Simulation summary

crystal  space group  system  theory  result
C6H5AgN2S  P212121  -  HSE06  theoretical least direct gap 3.67 eV; theoretical band gap with spin-orbit coupling 3.46 eV
ScMgSn3  Pbcm  119Sn Mössbauer spectrum  r²SCAN  mean isomer shift against CaSnO3 or SnO2 2.24 mm/s
CeCr(BO3)2  R-3  -  r2SCAN+U shifted to the HSE06 gap  refractive index at 589 nm (across c) 1.89; refractive index at 589 nm (along c) 1.82
Sc4As2PSe  P2/m  -  r²SCAN  volume 20 Å³/atom
YSc3Rh2  Pmc21  -  r²SCAN  elastic constant (C44) 10.9 GPa; elastic constant (C55) 20.3 GPa; elastic constant (C66) 10.1 GPa
La3Ni2Ru2P4  P-3m1  -  r²SCAN  shear modulus 53.9 GPa; Young's modulus 142 GPa; Poisson ratio 0.31; density 6.89 g/cm³; hydrostatic bulk modulus 127 GPa; universal anisotropy index 0.27
Ti4CN  P2/m  -  r²SCAN  interband ε2 (3 eV) 12; interband ε2 (5 eV) 8.7
C20H17NO  P-1  -  r2SCAN + spin-orbit coupling  r2SCAN gap with the coupling 3.18 eV